compound, symmetry, case, functional, remark, "wind effective valence times resistivity, K, with the current parallel to the atomic jump (negative sign for a wind force along the electron flow) [μΩ·cm]"
Nb, "Im-3m, no. 229", "hop of a single Ag impurity into an adjacent Nb vacancy, 2.86 Å jump with fractional vector 0.5, 0.5, 0.5", RPBE + a wind-force scattering model, the same calculation in r2SCAN missed its lab check; its sign is often wrong in transition metals, 35
Ta, "Im-3m, no. 229", "hop of a single Sn impurity into an adjacent Ta vacancy, 2.86 Å jump with fractional vector 0.5, 0.5, 0.5", PBEsol + a wind-force scattering model, the same calculation in r2SCAN missed its lab check; its sign is often wrong in transition metals, 103